| formula | system | method | remark | result |
|---|---|---|---|---|
| clean TiN(100) | surface Ti atom (bonded to 5 N, and to Si of the adsorbate; 0.1 Å below the adsorbate-free surface's top heavy atom; one of 2 alike) beside the adsorbed product of the step SiCl3* → SiCl2* + Cl* (earlier: Si2Cl6 dissociates at its bond to SiCl3; SiCl3 = trichlorosilyl), 0.86 nm⁻² coverage | RPBE ΔSCF on r2SCAN+rVV10 geometries | its lab check passed, but had no case like this; the program warned about the relaxation's electronic state; its calibration, in a metal, may not carry over; the product may have lower forms | EB(Ti 2p3/2) (EF = 0, calibrated to one experimental line) 454.66 eV |
| TiN(001)/monoclinic HfO₂(010)/TiN(001) capacitor with excess oxygen (7.5 atoms/nm²) | Ti atom (bonded to 6 N at 1.96 to 2.34 Å; bonded to the added N; 0.3 Å into the electrode from the electrode's outer plane) at N on O's site (1.5 Å into the monoclinic HfO2(010) from the electrode's outer plane) in a stack | PBEsol ΔSCF on r2SCAN geometries | atoms' shifts narrowly missed their lab check; one small model of the interface; includes a wider rearrangement of the stack | Ti 2p3/2 core-electron binding energy (CEBE) from the Fermi level, with one-line calibration to experiment 455.53 eV; ΔBE of Ti 2p (reference: mean line inside the electrode, defect absent) -0.04 eV; initial-state term of the Ti 2p XPS chemical shift, measured from the mean peak position within the electrode of the model without the defect -0.44 eV; screening contribution to the Ti 2p binding-energy shift, referenced to the average inside the electrode of the defect-free stack 0.40 eV |